According to transition-state theory with Eckart tunneling on r2SCAN-D4//ωB97X-D3(BJ), the gas-phase insertion Ti(CH3)2Cp2 + SiF2 → Ti(SiF2CH3)(CH3)Cp2 (remark: the same calculation in ωB97M-V missed its lab check on rates; may be far slower at low pressure) has a log10 of the high-pressure-limit rate constant (cm³ molecule⁻¹ s⁻¹) at 100 °C of -14.8, a log10 of the high-pressure-limit rate constant (cm³ molecule⁻¹ s⁻¹) at 200 °C of -14.9, a log10 of the high-pressure-limit rate constant (cm³ molecule⁻¹ s⁻¹) at 300 °C of -15.0 and a log10 of the high-pressure-limit rate constant (cm³ molecule⁻¹ s⁻¹) at 400 °C of -15.0.
According to transition-state theory with Eckart tunneling on PBE0-D3(BJ)//ωB97X-D3(BJ), the Zr(N(CH3)2)3(SiH3) + SiH3N(CH3)2 product channel of the gas-phase Zr(N(CH3)2)4 + Si2H6 reaction (remark: not checked against measurements) has a log10 of the high-pressure-limit rate constant (cm³ molecule⁻¹ s⁻¹) at 100 °C of -23.0, a log10 of the high-pressure-limit rate constant (cm³ molecule⁻¹ s⁻¹) at 200 °C of -21.6, a log10 of the high-pressure-limit rate constant (cm³ molecule⁻¹ s⁻¹) at 300 °C of -20.6 and a log10 of the high-pressure-limit rate constant (cm³ molecule⁻¹ s⁻¹) at 400 °C of -19.8.
According to transition-state theory with Eckart tunneling on PW6B95-D3(BJ)//ωB97X-D3(BJ), gas-phase ligand exchange between IrCl(CO)3 and Si2H6 to form IrH(CO)3 and SiH3SiH2Cl (remark: not checked against measurements) has a log10 of the high-pressure-limit rate constant (cm³ molecule⁻¹ s⁻¹) at 100 °C of -20.8, a log10 of the high-pressure-limit rate constant (cm³ molecule⁻¹ s⁻¹) at 200 °C of -19.6, a log10 of the high-pressure-limit rate constant (cm³ molecule⁻¹ s⁻¹) at 300 °C of -18.8 and a log10 of the high-pressure-limit rate constant (cm³ molecule⁻¹ s⁻¹) at 400 °C of -18.2.
According to transition-state theory with Eckart tunneling on PW6B95-D3(BJ)//ωB97X-D3(BJ), the gas-phase reaction WO(OH)3F + H2O → WO(OH)4 + HF (remark: the same calculation in ωB97M-V missed its lab check on rates) has a log10 of the high-pressure-limit rate constant (cm³ molecule⁻¹ s⁻¹) at 100 °C of -16.7, a log10 of the high-pressure-limit rate constant (cm³ molecule⁻¹ s⁻¹) at 200 °C of -16.0, a log10 of the high-pressure-limit rate constant (cm³ molecule⁻¹ s⁻¹) at 300 °C of -15.6 and a log10 of the high-pressure-limit rate constant (cm³ molecule⁻¹ s⁻¹) at 400 °C of -15.3.
According to transition-state theory with Eckart tunneling on r2SCAN-D4//ωB97X-D3(BJ), the gas-phase protolysis W(OH)2Cl3 + H2O → W(OH)3Cl2 + HCl (remark: the same calculation in ωB97M-V missed its lab check on rates; strong spin-orbit coupling is left out) has a log10 of the high-pressure-limit rate constant (cm³ molecule⁻¹ s⁻¹) at 100 °C of -13.9, a log10 of the high-pressure-limit rate constant (cm³ molecule⁻¹ s⁻¹) at 200 °C of -13.9, a log10 of the high-pressure-limit rate constant (cm³ molecule⁻¹ s⁻¹) at 300 °C of -13.8 and a log10 of the high-pressure-limit rate constant (cm³ molecule⁻¹ s⁻¹) at 400 °C of -13.8.
At the transition-state theory with Eckart tunneling on PBE0-D3(BJ)//ωB97X-D3(BJ) level, the gas-phase reaction Pt(CH3)2(CO)2 + CH3OH → Pt(CH3O)(CH3)(CO)2 + CH4 (remark: the same calculation in ωB97M-V missed its lab check on rates) shows a log10 of the high-pressure-limit rate constant (cm³ molecule⁻¹ s⁻¹) at 100 °C of -36.2, a log10 of the high-pressure-limit rate constant (cm³ molecule⁻¹ s⁻¹) at 200 °C of -31.7, a log10 of the high-pressure-limit rate constant (cm³ molecule⁻¹ s⁻¹) at 300 °C of -28.8 and a log10 of the high-pressure-limit rate constant (cm³ molecule⁻¹ s⁻¹) at 400 °C of -26.6.
At the transition-state theory with Eckart tunneling on r2SCAN-D4//ωB97X-D3(BJ) level, the metathesis reaction MoBr4(g) + SiH3N(CH3)2(g) → Mo(N(CH3)2)Br3(g) + SiH3Br(g) (remark: not checked against measurements; a lower saddle may exist; overstated, as the saddle lies below the reactants) shows a log10 of the high-pressure-limit rate constant (cm³ molecule⁻¹ s⁻¹) at 100 °C of -17.7, a log10 of the high-pressure-limit rate constant (cm³ molecule⁻¹ s⁻¹) at 200 °C of -17.2, a log10 of the high-pressure-limit rate constant (cm³ molecule⁻¹ s⁻¹) at 300 °C of -16.8 and a log10 of the high-pressure-limit rate constant (cm³ molecule⁻¹ s⁻¹) at 400 °C of -16.6.
At the transition-state theory with Eckart tunneling on PW6B95-D3(BJ)//ωB97X-D3(BJ) level, the gas-phase ligand exchange Ga(C2H5)3 + SiH3N(CH3)2 → Ga(N(CH3)2)(C2H5)2 + SiH3CH2CH3 (remark: not checked against measurements) shows a log10 of the high-pressure-limit rate constant (cm³ molecule⁻¹ s⁻¹) at 100 °C of -24.2, a log10 of the high-pressure-limit rate constant (cm³ molecule⁻¹ s⁻¹) at 200 °C of -22.6, a log10 of the high-pressure-limit rate constant (cm³ molecule⁻¹ s⁻¹) at 300 °C of -21.6 and a log10 of the high-pressure-limit rate constant (cm³ molecule⁻¹ s⁻¹) at 400 °C of -20.8.
According to transition-state theory with Eckart tunneling on PBE0-D3(BJ)//ωB97X-D3(BJ), the formation of Al(CH2)(CH3)2 and OH from Al(CH3)3 and a free O atom via gas-phase abstraction (remark: in ωB97M-V at 300 °C it's limited by collisions, so only an upper bound; overstated, as the saddle lies below the reactants; the pair may be trapped as a complex) has a log10 of the high-pressure-limit rate constant (cm³ molecule⁻¹ s⁻¹) at 100 °C of -9.2, a log10 of the high-pressure-limit rate constant (cm³ molecule⁻¹ s⁻¹) at 200 °C of -9.2, a log10 of the high-pressure-limit rate constant (cm³ molecule⁻¹ s⁻¹) at 300 °C of -9.1 and a log10 of the high-pressure-limit rate constant (cm³ molecule⁻¹ s⁻¹) at 400 °C of -9.1.
According to transition-state theory with Eckart tunneling on PBE0-D3(BJ)//ωB97X-D3(BJ), the gas-phase protolysis Pt(NH2)3F3 + NH3 → Pt(NH2)4F2 + HF (remark: the same calculation in ωB97M-V missed its lab check on rates; spin-contaminated; part of the path wasn't followed, so the barrier may be higher) has a log10 of the high-pressure-limit rate constant (cm³ molecule⁻¹ s⁻¹) at 100 °C of -23.6, a log10 of the high-pressure-limit rate constant (cm³ molecule⁻¹ s⁻¹) at 200 °C of -21.8, a log10 of the high-pressure-limit rate constant (cm³ molecule⁻¹ s⁻¹) at 300 °C of -20.5 and a log10 of the high-pressure-limit rate constant (cm³ molecule⁻¹ s⁻¹) at 400 °C of -19.7.
According to transition-state theory with Eckart tunneling on PBE0-D3(BJ)//ωB97X-D3(BJ), gas-phase ligand exchange between ReF6 and Zn(C2H5)2 to form Re(C2H5)F5 and Zn(C2H5)F (remark: not checked against measurements; strong spin-orbit coupling is left out) has a log10 of the high-pressure-limit rate constant (cm³ molecule⁻¹ s⁻¹) at 100 °C of -21.4, a log10 of the high-pressure-limit rate constant (cm³ molecule⁻¹ s⁻¹) at 200 °C of -20.2, a log10 of the high-pressure-limit rate constant (cm³ molecule⁻¹ s⁻¹) at 300 °C of -19.3 and a log10 of the high-pressure-limit rate constant (cm³ molecule⁻¹ s⁻¹) at 400 °C of -18.7.
According to transition-state theory with Eckart tunneling on PBE0-D3(BJ)//ωB97X-D3(BJ), the gas-phase protolysis TaH3Cp2 + CH3CH2OH → TaH2(CH3CH2O)Cp2 + H2 (remark: the same calculation in ωB97M-V missed its lab check on rates) has a log10 of the high-pressure-limit rate constant (cm³ molecule⁻¹ s⁻¹) at 100 °C of -32.7, a log10 of the high-pressure-limit rate constant (cm³ molecule⁻¹ s⁻¹) at 200 °C of -28.9, a log10 of the high-pressure-limit rate constant (cm³ molecule⁻¹ s⁻¹) at 300 °C of -26.4 and a log10 of the high-pressure-limit rate constant (cm³ molecule⁻¹ s⁻¹) at 400 °C of -24.6.
At the transition-state theory with Eckart tunneling on PBE0-D3(BJ)//ωB97X-D3(BJ) level, the gas-phase reaction Al(CH3CH(CH3)O)(CH3)2 + O → Al(CH3C(CH3)O)(CH3)2 + OH, an abstraction (remark: in ωB97M-V at 300 °C it's limited by collisions, so only an upper bound; overstated, as the saddle lies below the reactants; the pair may be trapped as a complex) shows a log10 of the high-pressure-limit rate constant (cm³ molecule⁻¹ s⁻¹) at 100 °C of -9.2, a log10 of the high-pressure-limit rate constant (cm³ molecule⁻¹ s⁻¹) at 200 °C of -9.2, a log10 of the high-pressure-limit rate constant (cm³ molecule⁻¹ s⁻¹) at 300 °C of -9.1 and a log10 of the high-pressure-limit rate constant (cm³ molecule⁻¹ s⁻¹) at 400 °C of -9.1.
At the transition-state theory with Eckart tunneling on PBE0-D3(BJ)//ωB97X-D3(BJ) level, the gas-phase protolysis SiH3N(CH3)2 + (CH3)2NNH2 → SiH2(N(CH3)2)(NHN(CH3)2) + H2 (remark: the same calculation in ωB97M-V missed its lab check on rates) shows a log10 of the high-pressure-limit rate constant (cm³ molecule⁻¹ s⁻¹) at 100 °C of -33.5, a log10 of the high-pressure-limit rate constant (cm³ molecule⁻¹ s⁻¹) at 200 °C of -30.0, a log10 of the high-pressure-limit rate constant (cm³ molecule⁻¹ s⁻¹) at 300 °C of -27.6 and a log10 of the high-pressure-limit rate constant (cm³ molecule⁻¹ s⁻¹) at 400 °C of -25.9.
According to transition-state theory with Eckart tunneling on PW6B95-D3(BJ)//ωB97X-D3(BJ), the gas-phase protolysis TaH2Cp2Cl + HCl → TaHCp2Cl2 + H2 (remark: the same calculation in ωB97M-V missed its lab check on rates) has a log10 of the high-pressure-limit rate constant (cm³ molecule⁻¹ s⁻¹) at 100 °C of -20.3, a log10 of the high-pressure-limit rate constant (cm³ molecule⁻¹ s⁻¹) at 200 °C of -18.8, a log10 of the high-pressure-limit rate constant (cm³ molecule⁻¹ s⁻¹) at 300 °C of -17.8 and a log10 of the high-pressure-limit rate constant (cm³ molecule⁻¹ s⁻¹) at 400 °C of -17.1.
According to transition-state theory with Eckart tunneling on ωB97M-V//ωB97X-D3(BJ), the insertion Sn(CH3)4(g) + SiHCl(g) → Sn(SiHClCH3)(CH3)3(g) (remark: this method missed its lab check on rates; may be far slower at low pressure) has a log10 of the high-pressure-limit rate constant (cm³ molecule⁻¹ s⁻¹) at 100 °C of -17.6, a log10 of the high-pressure-limit rate constant (cm³ molecule⁻¹ s⁻¹) at 200 °C of -16.9, a log10 of the high-pressure-limit rate constant (cm³ molecule⁻¹ s⁻¹) at 300 °C of -16.4 and a log10 of the high-pressure-limit rate constant (cm³ molecule⁻¹ s⁻¹) at 400 °C of -16.0.
According to transition-state theory with Eckart tunneling on ωB97M-V//ωB97X-D3(BJ), the oxidative addition Cu(acac)(g) + Si2H6(g) → Cu(SiH3)2(acac)(g) (acac: acetylacetonate) (remark: this method missed its lab check on rates; in ωB97M-V at 300 °C it's limited by collisions, so only an upper bound; overstated, as the saddle lies below the reactants; may be far slower at low pressure) has a log10 of the high-pressure-limit rate constant (cm³ molecule⁻¹ s⁻¹) at 100 °C of -9.5, a log10 of the high-pressure-limit rate constant (cm³ molecule⁻¹ s⁻¹) at 200 °C of -9.4, a log10 of the high-pressure-limit rate constant (cm³ molecule⁻¹ s⁻¹) at 300 °C of -9.4 and a log10 of the high-pressure-limit rate constant (cm³ molecule⁻¹ s⁻¹) at 400 °C of -9.4.
At the transition-state theory with Eckart tunneling on ωB97M-V//ωB97X-D3(BJ) level, gas-phase ligand exchange between ReF6 and SiH(CH3)3 to form ReHF5 and SiF(CH3)3 (remark: not checked against measurements; part of the path wasn't followed, so the barrier may be higher; strong spin-orbit coupling is left out) shows a log10 of the high-pressure-limit rate constant (cm³ molecule⁻¹ s⁻¹) at 100 °C of -20.0, a log10 of the high-pressure-limit rate constant (cm³ molecule⁻¹ s⁻¹) at 200 °C of -18.9, a log10 of the high-pressure-limit rate constant (cm³ molecule⁻¹ s⁻¹) at 300 °C of -18.1 and a log10 of the high-pressure-limit rate constant (cm³ molecule⁻¹ s⁻¹) at 400 °C of -17.6.
According to transition-state theory with Eckart tunneling on r2SCAN-D4//ωB97X-D3(BJ), the gas-phase ligand exchange Si(CH3)3(N(CH3)2) + GeH4 → SiH(CH3)3 + GeH3N(CH3)2 (remark: not checked against measurements) has a log10 of the high-pressure-limit rate constant (cm³ molecule⁻¹ s⁻¹) at 100 °C of -37.9, a log10 of the high-pressure-limit rate constant (cm³ molecule⁻¹ s⁻¹) at 200 °C of -33.0, a log10 of the high-pressure-limit rate constant (cm³ molecule⁻¹ s⁻¹) at 300 °C of -29.8 and a log10 of the high-pressure-limit rate constant (cm³ molecule⁻¹ s⁻¹) at 400 °C of -27.5.
At the transition-state theory with Eckart tunneling on PBE0-D3(BJ)//ωB97X-D3(BJ) level, gas-phase ligand exchange between GeH4 and SiH2I2 to form GeH3I and SiH3I (remark: not checked against measurements) shows a log10 of the high-pressure-limit rate constant (cm³ molecule⁻¹ s⁻¹) at 100 °C of -35.6, a log10 of the high-pressure-limit rate constant (cm³ molecule⁻¹ s⁻¹) at 200 °C of -30.7, a log10 of the high-pressure-limit rate constant (cm³ molecule⁻¹ s⁻¹) at 300 °C of -27.6 and a log10 of the high-pressure-limit rate constant (cm³ molecule⁻¹ s⁻¹) at 400 °C of -25.3.
At the transition-state theory with Eckart tunneling on r2SCAN-D4//ωB97X-D3(BJ) level, the gas-phase protolysis TaBr4F + HF → TaBr3F2 + HBr (remark: the same calculation in ωB97M-V missed its lab check on rates) shows a log10 of the high-pressure-limit rate constant (cm³ molecule⁻¹ s⁻¹) at 100 °C of -10.9, a log10 of the high-pressure-limit rate constant (cm³ molecule⁻¹ s⁻¹) at 200 °C of -11.3, a log10 of the high-pressure-limit rate constant (cm³ molecule⁻¹ s⁻¹) at 300 °C of -11.6 and a log10 of the high-pressure-limit rate constant (cm³ molecule⁻¹ s⁻¹) at 400 °C of -11.7.
According to transition-state theory with Eckart tunneling on ωB97M-V//ωB97X-D3(BJ), the gas-phase addition of SiH2Cl2 to RuOF4 to form Ru(SiH2ClO)ClF4 (remark: not checked against measurements; spin-contaminated; part of the path wasn't followed, so the barrier may be higher; needs a change of spin, so may be far slower; may be far slower at low pressure; a path in another spin may be far faster) has a log10 of the high-pressure-limit rate constant (cm³ molecule⁻¹ s⁻¹) for the singlet pathway at 100 °C of -36.1, a log10 of the high-pressure-limit rate constant (cm³ molecule⁻¹ s⁻¹) for the singlet pathway at 200 °C of -31.5, a log10 of the high-pressure-limit rate constant (cm³ molecule⁻¹ s⁻¹) for the singlet pathway at 300 °C of -28.5 and a log10 of the high-pressure-limit rate constant (cm³ molecule⁻¹ s⁻¹) for the singlet pathway at 400 °C of -26.3.
At the transition-state theory with Eckart tunneling on PBE0-D3(BJ)//ωB97X-D3(BJ) level, gas-phase ligand exchange between ZrF4 and SiH2Cl2 to form ZrHF3 and SiHCl2F (remark: not checked against measurements) shows a log10 of the high-pressure-limit rate constant (cm³ molecule⁻¹ s⁻¹) at 100 °C of -24.9, a log10 of the high-pressure-limit rate constant (cm³ molecule⁻¹ s⁻¹) at 200 °C of -22.8, a log10 of the high-pressure-limit rate constant (cm³ molecule⁻¹ s⁻¹) at 300 °C of -21.4 and a log10 of the high-pressure-limit rate constant (cm³ molecule⁻¹ s⁻¹) at 400 °C of -20.4.
At the transition-state theory with Eckart tunneling on PW6B95-D3(BJ)//ωB97X-D3(BJ) level, the gas-phase reaction WBr4I + HI → WBr3I2 + HBr (remark: the same calculation in ωB97M-V missed its lab check on rates; strong spin-orbit coupling is left out) shows a log10 of the high-pressure-limit rate constant (cm³ molecule⁻¹ s⁻¹) at 100 °C of -15.7, a log10 of the high-pressure-limit rate constant (cm³ molecule⁻¹ s⁻¹) at 200 °C of -15.3, a log10 of the high-pressure-limit rate constant (cm³ molecule⁻¹ s⁻¹) at 300 °C of -15.0 and a log10 of the high-pressure-limit rate constant (cm³ molecule⁻¹ s⁻¹) at 400 °C of -14.8.
At the transition-state theory with Eckart tunneling on r2SCAN-D4//ωB97X-D3(BJ) level, the gas-phase exchange reaction of (TMEDA)CoCl2 with SiH2Cl2 yielding (TMEDA)CoHCl and SiHCl3 (tmeda: tetramethylethylenediamine) (remark: not checked against measurements) shows a log10 of the high-pressure-limit rate constant (cm³ molecule⁻¹ s⁻¹) at 100 °C of -25.2, a log10 of the high-pressure-limit rate constant (cm³ molecule⁻¹ s⁻¹) at 200 °C of -23.3, a log10 of the high-pressure-limit rate constant (cm³ molecule⁻¹ s⁻¹) at 300 °C of -22.1 and a log10 of the high-pressure-limit rate constant (cm³ molecule⁻¹ s⁻¹) at 400 °C of -21.2.
According to transition-state theory with Eckart tunneling on PBE0-D3(BJ)//ωB97X-D3(BJ), the gas-phase reaction BBr3 + PH3 → BBr2PH2 + HBr (remark: the same calculation in ωB97M-V missed its lab check on rates) has a log10 of the high-pressure-limit rate constant (cm³ molecule⁻¹ s⁻¹) at 100 °C of -24.6, a log10 of the high-pressure-limit rate constant (cm³ molecule⁻¹ s⁻¹) at 200 °C of -22.2, a log10 of the high-pressure-limit rate constant (cm³ molecule⁻¹ s⁻¹) at 300 °C of -20.5 and a log10 of the high-pressure-limit rate constant (cm³ molecule⁻¹ s⁻¹) at 400 °C of -19.3.
According to transition-state theory with Eckart tunneling on ωB97M-V//ωB97X-D3(BJ), gas-phase ligand exchange between Si(OCH3)4 and GeH4 to form SiH(OCH3)3 and GeH3OCH3 (remark: not checked against measurements) has a log10 of the high-pressure-limit rate constant (cm³ molecule⁻¹ s⁻¹) at 100 °C of -37.0, a log10 of the high-pressure-limit rate constant (cm³ molecule⁻¹ s⁻¹) at 200 °C of -32.2, a log10 of the high-pressure-limit rate constant (cm³ molecule⁻¹ s⁻¹) at 300 °C of -29.0 and a log10 of the high-pressure-limit rate constant (cm³ molecule⁻¹ s⁻¹) at 400 °C of -26.8.
At the transition-state theory with Eckart tunneling on r2SCAN-D4//ωB97X-D3(BJ) level, the gas-phase protolysis Ti(N(CH3)2)3Cp + CH3OH → Ti(N(CH3)2)2(CH3O)Cp + HN(CH3)2 (remark: the same calculation in ωB97M-V missed its lab check on rates) shows a log10 of the high-pressure-limit rate constant (cm³ molecule⁻¹ s⁻¹) at 100 °C of -17.8, a log10 of the high-pressure-limit rate constant (cm³ molecule⁻¹ s⁻¹) at 200 °C of -17.4, a log10 of the high-pressure-limit rate constant (cm³ molecule⁻¹ s⁻¹) at 300 °C of -17.1 and a log10 of the high-pressure-limit rate constant (cm³ molecule⁻¹ s⁻¹) at 400 °C of -16.9.
At the transition-state theory with Eckart tunneling on ωB97M-V//ωB97X-D3(BJ) level, the gas-phase reaction Al(C2H5)(NH2)2 + NH3 → Al(NH2)3 + C2H6 (remark: this method missed its lab check on rates) shows a log10 of the high-pressure-limit rate constant (cm³ molecule⁻¹ s⁻¹) at 100 °C of -19.4, a log10 of the high-pressure-limit rate constant (cm³ molecule⁻¹ s⁻¹) at 200 °C of -18.2, a log10 of the high-pressure-limit rate constant (cm³ molecule⁻¹ s⁻¹) at 300 °C of -17.3 and a log10 of the high-pressure-limit rate constant (cm³ molecule⁻¹ s⁻¹) at 400 °C of -16.6.
According to transition-state theory with Eckart tunneling on CCSD(T)//ωB97X-D3(BJ), the gas-phase addition of HCOOH to MoO2Br2 to form MoO(HCOO)(OH)Br2 (remark: not checked against measurements; may be far slower at low pressure; its basis overbinds saddles with such heavy atoms, so the barrier is probably too low) has a log10 of the high-pressure-limit rate constant (cm³ molecule⁻¹ s⁻¹) at 100 °C of -19.6, a log10 of the high-pressure-limit rate constant (cm³ molecule⁻¹ s⁻¹) at 200 °C of -18.6, a log10 of the high-pressure-limit rate constant (cm³ molecule⁻¹ s⁻¹) at 300 °C of -18.0 and a log10 of the high-pressure-limit rate constant (cm³ molecule⁻¹ s⁻¹) at 400 °C of -17.5.
According to transition-state theory with Eckart tunneling on PW6B95-D3(BJ)//ωB97X-D3(BJ), the gas-phase reaction Ti(CH3O)2F2 + CH3OH → Ti(CH3O)3F + HF (remark: the same calculation in ωB97M-V missed its lab check on rates) has a log10 of the high-pressure-limit rate constant (cm³ molecule⁻¹ s⁻¹) at 100 °C of -18.6, a log10 of the high-pressure-limit rate constant (cm³ molecule⁻¹ s⁻¹) at 200 °C of -17.8, a log10 of the high-pressure-limit rate constant (cm³ molecule⁻¹ s⁻¹) at 300 °C of -17.3 and a log10 of the high-pressure-limit rate constant (cm³ molecule⁻¹ s⁻¹) at 400 °C of -16.9.
At the transition-state theory with Eckart tunneling on r2SCAN-D4//ωB97X-D3(BJ) (ωB97X-V for some structures) level, the gas-phase insertion RuCl2(CO)3 + SiCl2 → Ru(SiCl3)Cl(CO)3 (remark: the same calculation in ωB97M-V missed its lab check on rates; in ωB97M-V at 300 °C it's limited by collisions, so only an upper bound; overstated, as the saddle lies below the reactants; may be far slower at low pressure) shows a log10 of the high-pressure-limit rate constant (cm³ molecule⁻¹ s⁻¹) at 100 °C of -9.6, a log10 of the high-pressure-limit rate constant (cm³ molecule⁻¹ s⁻¹) at 200 °C of -9.5, a log10 of the high-pressure-limit rate constant (cm³ molecule⁻¹ s⁻¹) at 300 °C of -9.5 and a log10 of the high-pressure-limit rate constant (cm³ molecule⁻¹ s⁻¹) at 400 °C of -9.5.